Simulation summary

Zn3Ta2O8 (Cmce) / PBEsol / electron band mass 0.46 mₑ
Zn2InNO2 (Cmc21) / r²SCAN / electron band mass 0.10 mₑ
MgSnF6 (C2/m) / rev-vdW-DF2 / electron band mass 0.65 mₑ
Pb3Zn2STe4 (Cm) / LDA (remark: doubtful) / electron band mass 0.34 mₑ
NaBTiO4 (I-4) / EV93 / electron band mass 4.97 mₑ
KC2O2 (C2/m) / HLE16 (remark: doubtful) / electron band mass 6.25 mₑ
BaMgTe2 (R-3m) / r²SCAN / electron band mass 0.40 mₑ
Zn3MoN4 (I-42m) / PBEsol (remark: doubtful) / electron band mass 0.61 mₑ
Ag2CdSiS4 (Pmn21) / r2SCAN+D4 / electron band mass 0.22 mₑ
AuPO4 (I-4) / r²SCAN / electron band mass 3.46 mₑ
PbAl2Si2O8 (P-3) / r2SCAN+rVV10 / electron band mass 0.62 mₑ
CdZn3Se3Te (Pmm2) / HISS+SOC / electron band mass 0.14 mₑ
SnPb2O6 (C2/m) / N12 (remark: doubtful: the gap is so narrow that the bands may be inverted) / electron band mass 0.20 mₑ
Sn2Zn2Se3Te (Cm) / r²SCAN (remark: doubtful) / electron band mass 0.25 mₑ
LuBiO4 (C2/c) / PBEsol / electron band mass 0.24 mₑ
LiAuF4 (I4/mcm) / PBEsol (remark: doubtful) / electron band mass 1.71 mₑ
AlInGa4P4Sb2 (P1) / vdW-DF-C09 (remark: doubtful) / electron band mass 0.08 mₑ
NaScS2O8 (P-3m1) / PBEsol (remark: doubtful) / electron band mass 1.18 mₑ
Mg4SiGeO8 (P3m1) / HLE17 / electron band mass 0.51 mₑ
Mg2Zn3S4Te (R3m) / r2SCAN+D4 / electron band mass 0.21 mₑ
K5H4Br (Immm) / PBEsol / electron band mass 0.61 mₑ
SnGe4S2Te3 (Cm) / r²SCAN / electron band mass 0.24 mₑ
CaSr2Br6 (R-3m) / SOGGA / electron band mass 0.34 mₑ
LiTeO3F (C2/m) / r2SCAN+D3(BJ) / electron band mass 0.66 mₑ